1. KAg₆Se₄ (I4/mmm), neutral Ag-site vacancy, in the silver-rich limit: r2SCAN meta-GGA defect formation enthalpy ΔH_f 0.51 eV
2. KSrP (Pnma): HSE06 hybrid DFT net magnetization 0.00 μB/atom
3. Ag₂ZnSiSe₄ (I4̄): DD-r²SCANH with spin-orbit coupling difference between the lowest direct and fundamental band gaps (E_dir − E_g) in DD-r2SCANH 0.00 eV
4. La₂PbTe (P4/mmm): r²SCAN+rVV10 E_form -1.38 eV/atom
5. iron(II) titanate (Cc): a search for hops corrected in HSE06 (with a learned potential, which alone relaxed some or all structures) HSE06 migration barrier of interstitial H along the lowest-energy path 0.471 eV
6. Ti2VPt5 (Ibam), (031) surface: r2SCAN meta-GGA surface energy 2.07 J/m^2
7. Cu₁₂VAs₃S₁₆(112̄0) surface (R3c): r2SCAN meta-GGA work function 5.48 eV
8. Li₇Nb₁₂O₂₄ (P1̄): r2SCAN meta-GGA G 72 GPa, elastic modulus 180 GPa
9. Sr₂Cu₂CoO₂S₂ (I4/mmm): HSE06 hybrid DFT calculated band-gap energy 2.60 eV
10. LaBi₃Ni₄O₁₂ (P1): r²SCANh volume per atom 11.7 A^3/atom
11. Hf4ZnN2 (P63/mmc): r2SCAN meta-GGA (remark: with most of the surface rearranged) area-averaged γ of the equilibrium crystal shape (ECS) 1.943 J/m^2, percentage of total facet area from the dominant form in the equilibrium morphology 28 %, flatness of the minimum-surface-energy crystal shape 1, crystal elongation from the Wulff construction 1.08, equilibrium morphology sphericity 0.94, formation energy of a 5 nm nanoparticle -0.939 eV/atom
12. Hf₅N₄ (I4/m), NM calculation: r2SCAN meta-GGA theoretical density 13.62 g/cc, E_coh 7.37 eV/atom, DOS at the Fermi level 0.432 per eV per atom
13. MgCdZn2O4 (I-42m): r2SCAN meta-GGA (remark: no self-trapped carrier was found) energy gain upon hole self-trapping 0.00 eV
14. tricalcium aluminate (I4/mmm): r²SCAN+rVV10 G 81 GPa, elastic modulus 207 GPa; vs experiment: Ca3Al2O6 (Pa-3): Young's modulus = 145 GPa
15. rubidium tetrathiomolybdate (Pnma): r²SCANh E_form -1.15 eV/atom
16. fergusonite praseodymium niobate: r²SCAN+rVV10 volume per atom 13.5 A^3/atom